First-principles data

* the reaction HCOOH* → COOH* + H* on Rh(111) precovered with 1.9 (Cp) per nm², 1.57 nm² cell: RPBE//rev-vdW-DF2 (remark: not checked against measurements; an adsorbed state may be short-lived) reaction energy for separately adsorbed reactants and products -0.36 eV
* step Si(CH3)(CHCH2)* → SiCHCH2* + CH3* on the θ phase of CuAl2, (101) facet, Al/Cu-terminated: RPBE//rev-vdW-DF2 (remark: not checked against measurements; the surface itself rearranges) reaction energy for separately adsorbed reactants and products 0.18 eV
* cleavage of Si2H6* into SiH3SiH2* and H* on the (111) face of Ni/Si-terminated NiSi predosed with 1.3 iPr-amd per square nanometre, 1.54 nm² cell, iPr-amd: N,N'-diisopropylacetamidinate: rev-vdW-DF2 (remark: not checked against measurements; an adsorbed state may be short-lived) reaction energy for separately adsorbed reactants and products -1.29 eV
* amorphous phase of MgSiO3, reaction Mg-O + HCl → Mg-Cl + H-O of one molecule with one Mg-O bond, mean value for 3 representative bonds: PBE0-D3(BJ) on r2SCAN+rVV10 geometries (remark: the same calculation in r2SCAN+rVV10 missed its lab check on reaction energies; a learned potential made the glass; the search is unsure in glasses with a metal; many such bonds gave no path; includes a settling of the glass itself; at some sites it includes a lasting rearrangement of the glass; at some sites it includes a settling of the glass itself) overall reaction energy from the free gas molecule and guest-free glass to the product (negative if downhill) 0.09 eV
* dissociation of adsorbed N2H4 into 2 adsorbed NH2 on Mo(321) at a Cp precoverage of 2.4 nm⁻², supercell area of 1.67 nm²: rev-vdW-DF2 (remark: not checked against measurements; the layer rearranges into a lower form than its reference; the layer has a lower arrangement that the search missed) reaction energy for separately adsorbed reactants and products -3.19 eV
* surface step Hhfac(a) → hfac(a) + H(a) on an Ir(100) slab, Hhfac: hexafluoroacetylacetone (enol), hfac: hexafluoroacetylacetonate: rev-vdW-DF2 (remark: not checked against measurements) reaction energy for separately adsorbed reactants and products -0.14 eV
* hydroxylated monoclinic HfO2(-111), with 2.3 terminal OH and 2.3 bridging OH per nm², reaction O-H* + O-Hf(OtBu)3* → (O)2Hf(OtBu)2* + tBuOH (later ligand exchange; following O-H* + Hf(OtBu)4 → O-Hf(OtBu)3* + tBuOH; the grafted Hf is bonded to two O of the surface), 1.31 nm² cell: ωB97M-V//r2SCAN+rVV10 (remark: not checked against measurements; may be largely strain; other bonds change too) energy of reaction to the separated products 2.27 eV, energy cost of desorbing the gaseous product from the surface 1.02 eV
* a-SiO2 after densification, reaction Si-O + NH3 → Si-NH2 + H-O of one molecule with one Si-O bond, breaking one 1.65 Å bond, chosen for its low saddle-point energy, between an attacked Si with 4 O ligands and a leaving O linking 2 Si at an angle of 123°: rev-vdW-DF2 on r2SCAN+rVV10 geometries (remark: the same calculation in r2SCAN+rVV10 missed its lab check on reaction energies; the glass is a bond-switching model) overall reaction energy from the free gas molecule and guest-free glass to the product (negative if downhill) 0.02 eV
* dissociation of adsorbed SiH3CH3 into adsorbed CH3 and SiH3 on Si-terminated TaSi2(10-12) with 7.9 preadsorbed Br atoms per nm², supercell area of 1.53 nm²: optB88-vdW//rev-vdW-DF2 (remark: not checked against measurements; the surface itself rearranges; an adsorbed state may be short-lived; the layer has a lower arrangement that the search missed; may include a further rebuilding of the surface) reaction energy for separately adsorbed reactants and products 1.78 eV
* reaction Ru(Me-amd)2* + H* → Ru(Me-amd)* + HMe-amd* on Al/Ru-terminated RuAl(110), HMe-amd: N,N'-dimethylacetamidine, Me-amd: N,N'-dimethylacetamidinate: RPBE//rev-vdW-DF2 (remark: this method puts whole depositions too far uphill) reaction energy for separately adsorbed reactants and products 0.11 eV
* borosilicate glass with four B to 15 Si (modelled as Si30B8O72), reaction B-O + HCl → B-Cl + H-O of one molecule with one B-O bond, at one 1.36 Å bond picked for a low transition state, with the attacked B bonded to 3 O, and the leaving O to 1 B and 1 Si at an angle of 138° to the bond: rev-vdW-DF2 on r2SCAN+rVV10 geometries (remark: the same calculation in r2SCAN+rVV10 missed its lab check on reaction energies; the glass is a bond-switching model; the attacked bond doesn't fully break) overall reaction energy from the free gas molecule and guest-free glass to the product (negative if downhill) 0.01 eV
* Ge(100)-(2×1), with one H on each dimer atom, etch step F2(g) → 2 F (together on a further Ge), with the surface's Ge-Ge parted (the first reaction of F2 near the Ge-Ge dimer bond of (*Ge)2(*GeH)GeF), 1.28 nm² cell: rev-vdW-DF2//r2SCAN+rVV10 (remark: not checked against measurements) ΔE (separated reactants → product) -4.23 eV